Calculated properties

(101) surface of α-cristobalite SiO2 with 4.9 Q³ silanols/nm², band of the Hf-O stretch of OH bonded to Hf (one mode per cell) at the reacting site after the step O-HfCl3* + H2O → O-HfCl2(OH)* + HCl (earlier: HfCl4 binds at O-H and loses Cl as HCl), 1.6 nm² cell / r2SCAN+rVV10 (remark: the product may have lower forms) / mean length of the stretching bonds: 1.992 Å / Cartesian force constant between the bond's two atoms (along the bond): 16.7 eV/Å²
otherwise hydrogen-saturated 2×1 silicon (001) surface, band of the antisymmetric Sn-H stretch of SnH3 bonded to Ge (2 modes per cell) at the reacting site after the step SnH4(g) → SnH3* + H* (at the two atoms of one dimer (bare Ge and bare Ge)), 2.4 nm² cell / r2SCAN+rVV10 (remark: the product may have lower forms) / mean length of the stretching bonds: 1.712 Å / Cartesian force constant between the bond's two atoms (along the bond): 12.6 eV/Å²